DFT results

When the (100) GaCu2LaGe surface [P4/nmm] (d_slab = 4.2 Å) is calculated with HISS (remark: doubtful: it includes the strain energy of another functional's geometry), the surface energy is 1.37 J/m^2. When the (110) CuAuYMg surface [F-43m] (d_slab = 4.7 Å) is calculated with r2SCAN, the surface energy is 1.07 J/m^2. We ran PET-OMat-S (machine-learned potential) on the (10-10) CoMn5 surface [P-62m] (d_slab = 14.7 Å) and found that its surface energy is 2.70 J/m^2. We ran PBEsol on the (110) InLaMgSr surface [P4mm] (d_slab = 13.9 Å) and found that its surface energy is 0.69 J/m^2.